Formula	Symmetry	Method	Result
Cs2US2Br4	C2/m	r2SCAN+rVV10	nearest neighbours (U–S) 2.35 Å; nearest neighbours (U–Br) 2.76 Å; nearest neighbours (Cs–Br) 3.70 Å
SrGd₂PtO₅	P4/mbm	r2SCAN	nearest neighbours (Pt–O) 1.99 Å; nearest neighbours (Gd–O) 2.22 Å; nearest neighbours (Sr–O) 2.92 Å
Ni6IrCu2	C2/m	r2SCAN	nearest neighbours (Ni–Cu) 2.38 Å; nearest neighbours (Ir–Ir) 2.51 Å
NbVAl₂	P4/mmm	r2SCAN	nearest neighbours (Al–Al) 2.75 Å; nearest neighbours (Nb–V) 2.75 Å
Mg4Pt	Pbam	r2SCAN	nearest neighbours (Mg–Pt) 2.65 Å
CuMo6Se6	C2/m	r2SCAN+rVV10	nearest neighbours (Cu–Se) 2.39 Å; nearest neighbours (Mo–Se) 2.59 Å
VMnNi2	P4/mmm	r2SCAN	nearest neighbours (Ni–Ni) 2.53 Å; nearest neighbours (V–Mn) 2.53 Å
Cs₂HgZn₂Se₄	C2/m	r2SCAN+rVV10	nearest neighbours (Zn–Se) 2.44 Å; nearest neighbours (Hg–Se) 2.78 Å; nearest neighbours (Cs–Se) 3.62 Å
MnPdCuGa	F-43m	r2SCAN	nearest neighbours (Cu–Ga) 2.62 Å; nearest neighbours (Mn–Pd) 2.62 Å; nearest neighbours (Pd–Ga) 2.62 Å
Sr₂Pd₄SnGe₃	P4̄m2	r2SCAN	nearest neighbours (Pd–Ge) 2.53 Å; nearest neighbours (Pd–Sn) 2.67 Å; nearest neighbours (Sr–Pd) 3.35 Å
Ba2MgGa2	C2/m	r2SCAN	nearest neighbours (Ga–Ga) 2.46 Å; nearest neighbours (Mg–Ga) 2.87 Å; nearest neighbours (Ba–Mg) 3.41 Å; nearest neighbours (Ba–Ga) 3.47 Å
BaLa2Pd9	R-3m	r2SCAN	nearest neighbours (Pd–Pd) 2.72 Å; nearest neighbours (La–Pd) 3.08 Å; nearest neighbours (Ba–Pd) 3.17 Å
La₂Al₃Ge	R3̄m	r2SCAN	nearest neighbours (Al–Al) 2.85 Å; nearest neighbours (Al–Ge) 2.88 Å; nearest neighbours (La–Al) 3.32 Å
LaCuPO	P4/nmm	r2SCAN	nearest neighbours (Cu–P) 2.34 Å; nearest neighbours (La–O) 2.37 Å
ZnCoPu₂O₈	Cmmm	r2SCAN+U	nearest neighbours (Pu–O) 1.89 Å; nearest neighbours (Zn–O) 1.93 Å; nearest neighbours (Co–O) 1.94 Å
KNiAsF₆	P3	r2SCAN+U	nearest neighbours (As–F) 1.90 Å; nearest neighbours (Ni–F) 1.94 Å; nearest neighbours (K–F) 2.57 Å